DFT results

Compound, Space group, Functional, Remark, Result
Y2O2(O2), C2/m, HSE06, without LO-TO splitting, highest optical phonon frequency at Γ 989 1/cm
AcScSe2S, Cmcm, r²SCAN, -, E_form -2.3 eV per atom
KPd2Se3, R-3m, r²SCAN+rVV10, -, mass density 5.50 g/cm^3; formation energy ΔE_cp relative to the most competing phases -6 meV per atom; cohesive energy E_c 3.66 eV per atom
Na3AlP2, Ibam, DD-RSH-CAM, -, computed DD-RSH-CAM minimum direct gap minus fundamental gap 0.16 eV
Na4Cu2OTe2, I4/mmm, "r²SCAN, of the electrons alone, at long wavelengths", -, refractive index 2.075; linear birefringence 0.401
LiSrGaN2, P2/m, "r²SCAN+rVV10, averaged at 300 K", -, average effective mass of holes 1.11 mₑ
LiNb2Se4, P-3m1, anisotropic Eliashberg theory in r²SCAN, -, anisotropic Migdal–Eliashberg critical temperature T_c calculated with r²SCAN 9.1 K
SCl4, P2/c, r²SCAN+rVV10, -, E_form -0.3 eV per atom
LiPrBr2, P6_3/mmc, r²SCAN+rVV10, -, mean atomic volume 24 Å³/atom
Sr2Mg3Al, P6_3/mmc, r²SCAN, -, width of the hyperbolic energy window 0.00 eV; C* 4; lightness L* 83; redness (a*) 1; CIELAB yellow-blue coordinate b* -4; smallest principal plasma frequency ħω_p 2.79 eV
matlockite-type BiOI, -, r²SCAN+rVV10, -, E_exf per unit area 17.1 meV/Å²
Zn2P2Se6, P-31c, r²SCAN+rVV10, -, computed smallest direct gap 1.94 eV